Calculated properties

| Crystal | Space group | Case | Method | Mean binding energy of Li in the voids [eV per atom] | Mean voltage on filling with Li [V] | Swelling on filling with Li [%] | Li atoms taken up per formula unit | Energy above rivals once filled with Li [meV per atom] |
|---|---|---|---|---|---|---|---|---|
| zircon-type ScVO4 | I41/amd | element: Li | r2SCAN | 1.88 | 1.88 | 2.2 | 2 | 93 |